First-principles data

Formula & Case & Functional & Remark & Segregation energy from the same sort of site in bulk RuAl (negative if bound) (most stable site) [eV] \\
\hline
interstitial H at the Σ5 (210)[001] symmetric tilt grain boundary in CsCl-type RuAl & 0.84 solute atoms per nm² & RPBE & not checked against measurements & -0.40 \\